DFT results

With r²SCAN, we obtain for TcTlO$_3$ (Pm$\bar{3}$m, #221) a formation enthalpy of -1.27 eV per atom.

Calculations on Nb$_2$HfScC$_4$ (R$\bar{3}$m, #166) with r²SCAN yield a formation enthalpy of -0.82 eV per atom.

With r2SCAN+rVV10, we obtain for SnZn$_3$Cs$_2$P$_4$ (Cm, #8) a formation enthalpy of -0.43 eV per atom.

With r2SCAN+rVV10, we obtain for Bi$_4$Sb$_3$S (Pm, #6) a formation enthalpy of -0.01 eV per atom.

Calculations on Cu4Al (P213) with r²SCAN yield a formation enthalpy of -0.12 eV per atom.

Calculations on tetragonal TmCo₂Ge₂ (I4/mmm, #139) with GGA-PBEsol yield a formation enthalpy of -0.66 eV per atom.

With r2SCAN+rVV10, we obtain for Sr6GaN5 (P63/mcm) a formation enthalpy of -0.82 eV per atom.

With r²SCAN, we obtain for Tb$_2$SrO$_4$ (Pnma, #62) a formation enthalpy of -3.62 eV per atom.

With r²SCAN, we obtain for ThMg4Rh2 (P42/mnm) a formation enthalpy of -0.51 eV per atom.

With r²SCAN, we obtain for Zn$_5$RuTm$_6$ (Cmmm, #65) a formation enthalpy of -0.46 eV per atom.

Calculations on Ga$_6$Ca$_2$O$_{11}$ (Pnnm, #58) with PBE0 yield a formation enthalpy of -2.21 eV per atom.

Calculations on La$_3$Te$_2$S (P$\bar{3}$m1, #164) with r2SCAN+rVV10 yield a formation enthalpy of -2.03 eV per atom.